| Compound | Symmetry | Functional | Result |
|---|---|---|---|
| monoclinic Ru₂O₅ | C2/m | BEEF-vdW | atomic volume 13.1 Å3/atom |
| triclinic CaMg₂Cu₂ | P-1 | DFT (PBEsol) | theoretical band gap E_g 0.00 eV |